First-principles data

Y3Hg2Ga in P4/mmm, on the lattice of Y3Au2Ga by HSE06 hybrid DFT => lowest optical phonon frequency at Γ (imaginary shown as negative) 58.29 cm^-1
TlMgAlCl6 in P312 by r2SCAN meta-GGA (remark: doubtful) => hole conductivity effective mass (directional harmonic mean) 0.759 m_e
CaCd2ZnO4 in Imma by GGA-PBEsol (remark: without LO-TO splitting) => ω_max(Γ) 503 cm^-1
MgNi2Al in P4/mmm, +2.25% uniaxial strain along [110], other dimensions held by r²SCAN+rVV10 => density of states within about 0.2 eV of the Fermi energy 0.543 states/eV per atom, mean magnitude of the group velocity on the Fermi surface 4.872 10⁵ m/s, E_strain 4.505 meV atom⁻¹, uniaxial stress (+ tensile, − compressive) 5.090 GPa
ordered YTe0.5Se0.5 in R3m, +0.75% uniaxial strain along [11-20] by PET-OMat-S (machine-learned potential) => V/N 26.7 Å³ per atom
YMo2B6 in P6/mmm by HSE06 hybrid DFT => density of states within about 0.2 eV of the Fermi energy 0.398 states/eV per atom
Cd2Pb2BiAs3 in C2, on the lattice of Cd2Sn2BiAs3 by r2SCAN meta-GGA => mean NN distance 2.660 Å, ⟨d⟩ from the Pb site to its 4 NNs 2.765 Å
YSc2AlN4 in R3m by GGA-PBEsol => lowest optical phonon frequency at Γ (imaginary shown as negative) 122.1 cm^-1
Rh5Cu in P4/mmm by PET-OMat-S (machine-learned potential) => V/N 13.7 Å³ per atom
Hf2Ti2Ru in R-3m, on the lattice of Ti2Nb2Ru by r2SCAN meta-GGA => density of states within about 0.2 eV of the Fermi energy 0.849 states/eV per atom
LiYPtSi in F-43m by DFT-LDA => hole conductivity effective mass (directional harmonic mean) 0.303 m_e, Hill shear modulus 42.64 GPa, VRH Young's modulus 114.7 GPa, elastic stiffness coefficient c11 176.0 GPa, elastic stiffness coefficient c12 96.98 GPa
YTl2BiSe4 in P2/m by r2SCAN meta-GGA => low-frequency dielectric constant 47.4
BaPtS in P6_3/mmc by HSE06 hybrid DFT (remark: doubtful: it includes the strain energy of another functional's geometry) => ΔH_f -1.31 eV atom⁻¹
ordered Ge0.75Sn0.25 in R-3m by LAK => density of states within about 0.2 eV of the Fermi energy 0.025 states/eV per atom
Sn2ZrS4Se2 in P3m1 by MACE-MPA-0+D3(BJ) (machine-learned potential) => compression modulus 38 GPa
CaMg5As4 in P-3m1 by r2SCAN meta-GGA => compression modulus 57 GPa